CaAs2N4 (Cc, No. 9) / r²SCAN (remark: doubtful) / hole mass (harmonic mean over directions): 1.277 m_e
Ga2InAsSb2 (Imm2) / HSE / computed band gap: 0.31 eV
MgZn5O6 (P-3m1) / r²SCAN+D3(BJ)-ATM (remark: without LO-TO splitting) / highest zone-center phonon frequency: 623 cm⁻¹
hcp Co / EAM (force field) / lowest optical phonon at the zone centre (negative if imaginary): 163.5 cm⁻¹
BiInScO2 (I4mm, No. 107), +1.2% biaxial strain in the (001) plane / rMS-RPBEl / density of states within about 0.2 eV of the Fermi level: 0.226 states/eV per atom / energy relative to the unstrained cell: 2.405 meV/atom / mean in-plane stress, positive in tension: 1.994 GPa
Ga2InNAs2 (Cm, No. 8) / r²SCAN / mean distance from the N site to its 4 nearest neighbours: 2.103 Å
InPtCa2N (P4/mmm, No. 123) / r²SCAN / volume: 20.2 Å³ per atom
NbTa3N2 (P3m1, No. 156) / PET-OMat-S (machine-learned potential) / bulk modulus: 245 GPa
Pd2Co5Mn (I4/mmm, No. 139) / MACE-MPA-0 (machine-learned potential) / bulk modulus: 164 GPa
AgZn3Ba4Ge4 (I-42m, No. 121) / BEEF-vdW / formation energy: -0.45 eV per atom
Al5Ba (P6/mmm, No. 191), on the lattice of BaGa5 / LDA (VWN) / computed band gap: 0.00 eV
Sc2Co3Al (R-3m) / AM05 / volume: 13.7 Å³ per atom
Ga2InBP4 (R3m, No. 160), +1% biaxial strain in the (0001) plane / evGW0@r²SCAN / computed band gap: 0.92 eV
PbNiScLi (F-43m, No. 216) / WC / hole mass (harmonic mean over directions): 0.352 m_e
Rb3AuCl2 (I4/mmm) / r²SCAN / volume: 38.1 Å³ per atom
Cu3Ru2 (I4/mmm, No. 139) / GGA-PBEsol / volume: 12.3 Å³ per atom